formula  symmetry  case  theory  theoretical energy band gap [eV]  experiment
La3Au4Sn2(010)  C2/m  7.0 Å thin film  HSE03  0.00  -
InGaSeTe  P3m1  atomically thin sheet, 1 monolayer  PBEsol+D3  0.59  -
NiAl12(001)  Im-3  7.5 Å thin film  HSE12s  0.00  -
Ca2RhF8(001)  C2/m  12.7 Å thin film  GGA-PBEsol  0.00  -
CoCu2Al3(11-20)  P3m1  5.4 Å thin film  vdW-DF-cx  0.00  -
Ir2Rh3NiPt  P-1  -  HSE  0.00  -
Be3Zn2CdSe3Te3  P31m  -  HSE  2.38  -
KNaPdSe2(110)  Cmc2_1  7.1 Å thin film  HISS  1.43  -
Cs3RbPb4Br12  Im-3m  -  GGA-PBEsol  1.43  -
Mg2HfZrSb4  P2/m  -  HSE  0.00  -
Zr5Zn(110)  P4/mmm  6.7 Å thin film  HSEsol  0.00  -
YFeAl4  Pmma  -  mBEEF  0.00  -
Ta4Mo  -  (100)-oriented film, slab thickness ca. 11 Å, Miller indices {210} referred to the underlying cubic lattice  WC  0.00  -
KBr3(001)  P-1  14.0 Å thin film  HSE  2.94  -
AgGaTe2  P2_1/c  -  HSE  1.30  AgGaTe2 (chalcopyrite, I-42d): band gap = 1.32 eV (298 K, direct)
ZnSb2(100)  P2_1/c  9.8 Å thin film  vdW-DF2  0.68  -
Rb2KAt3(11-20)  P-3m1  10.4 Å thin film  HSE  3.66  -
NbW3Mo2  Imma  (110) surface, 8.1 Å film  HSE  0.00  -
MgNb2Rh3  P4/mmm  -  HSE  0.00  -
TiMnIrSn(110)  F-43m  8.7 Å thin film  GGA-PBEsol  0.00  -
YbIr  -  (110)-oriented film, thickness ≈ 12 Å  HSE  0.00  -
Y2Al3Si2  C2/m  -  mBEEF  0.00  -
ZrSeH2  R3m  -  evGW0@r2SCAN  1.18  -
Co3Zn2Ge2  -  (0001)-oriented film, roughly 13 angstroms thick, using the ordered phase's crystallographic axes, outermost zinc atoms replaced by mercury  HSE  0.00  -
V8Pt  -  (101)-oriented film, roughly 11 Å in thickness, a {310} face of the cubic parent, outermost vanadium substituted with chromium  GGA-PBEsol  0.00  -
TiNb2(100)  I4/mmm  11.4 Å thin film  HSE  0.00  -
LaCo2Ga5(100)  Immm  6.0 Å thin film  HSE  0.00  -
CaLaCo4P4  P4/mmm  (101) surface, 3.5 Å film  HSEsol  0.00  -
BaMgBi2(100)  P4/nmm  4.7 Å thin film  r²SCAN  0.37  -
RuRh5Al6  Immm  -  HSE03  0.00  -
HgPbGe4Se4Te2  Cm  -  GGA-PBEsol  0.00  -
Cu2CdSiS2Se2(110)  Fmm2  8.3 Å thin film  HISS  1.47  -